First-principles data

formula; space group; case; functional; remark; result
bare AlN(10-10); -; "In atom (in CH3In; bonded to C, and to 2 N of the surface) of reacted InMe3 (split into CH3In (on N) and 2 × CH3 (on Al)), coverage 1.08 per nm²"; r2SCAN on r2SCAN+rVV10 geometries; other products may be lower; "ground-state Bader charge of In 1.40 e; Bader charge of In with the core hole (hole charge included) 1.71 e; screening electrons gained by the adsorbate with the core hole (Bader count, which overstates charge transfer) 0.36"
bixbyite In2O3; Ia-3; Ge on In's site next to N on O's site, charge 0, on the In site with 6 O at 2.18 Å, atom: In with 1 N at 2.15 Å and 5 O at 2.15 to 2.26 Å, 2.1 Å from the defect; r2SCAN; -; "ground-state Bader charge of In 1.87 e; defect-induced change in the Bader charge on indium -0.07 e"
GaInO4Zn; P2/m, #10; point defect S(O), Ga and Zn ordered in rows, charge 0, on the O site with 1 Ga at 1.94 Å and 3 In at 2.21 to 2.23 Å, atom: In with 5 O at 2.13 to 2.26 Å and 1 S at 2.46 Å, 2.5 Å from the defect; r2SCAN; -; "ground-state Bader charge of In 1.86 e; defect-induced change in the Bader charge on indium -0.08 e"
InP; F-43m, #216; -; r2SCAN; -; "Bader charge of In (on the site beside 4 P) 0.95 e; Bader charge of P (on the site beside 4 In) -0.95 e"
Si; Fd-3m; cleavage through a sheet of In on Si sites in the (111) plane, 1.95 In per nm² or 1 per 4 primitive cells of the plane, neutral cell, cut between atomic planes 2.36 Å apart, with In on the relaxed surface after cleaving; r2SCAN; -; "In Bader charge 0.48 e; d_min(In-Si) 2.646 Å; In height above the topmost host atom 0.33 Å; magnetic moment on the In atom 0.00 Bohr magnetons"
Cu; Fm-3m, #225; In_Cu at the (111) intrinsic stacking fault; r2SCAN; -; "QTAIM charge of In in the site adjacent to the fault plane 0.42 e; nearest-neighbor distance of In on the site nearest the fault plane 2.603 Å; QTAIM charge of In at a site remote from the fault 0.42 e; nearest-neighbor distance of In far from the fault 2.603 Å; V_rel (far from the fault) 9.8 Å³"
Ru; P63/mmc, #194; In replacing Ru at the I1 fault, (0001) plane,; r2SCAN; -; "QTAIM charge of In in the site adjacent to the fault plane 0.56 e; nearest-neighbor distance of In on the site nearest the fault plane 2.74 Å; QTAIM charge of In at a site remote from the fault 0.58 e; nearest-neighbor distance of In far from the fault 2.718 Å; V_rel (far from the fault) 5.8 Å³"